Simulation summary

crystal & system & method & remark & arithmetic mean of the Br-Zr ICOHP over added Br atoms bonded to 2 Zr [eV] & mean bromine–zirconium bond order (ICOBI) for added bromine bound to 2 Zr \\
\hline
hydroxylated monoclinic ZrO2(-111), with 4.5 bridging OH per nm², after replacing 4.5 OH per nm² by Br & 1.33 nm² cell & r2SCAN+rVV10 & from a provisional projection & -2.60 & 0.47 \\